Simulation summary

With DFT-r2SCAN, we obtain for Ni solute at the Σ7(0001) twist GB in hcp Ru (substitutional solute on the Ru site, 2.26 atoms nm⁻²) (remark: the solute changed the boundary's structure) a shortest Ni-Ru distance of 2.42 Å, a Bader charge of the Ni solute of 0.00 e and an expansion normal to the boundary, relative to the clean one of -0.02 Å.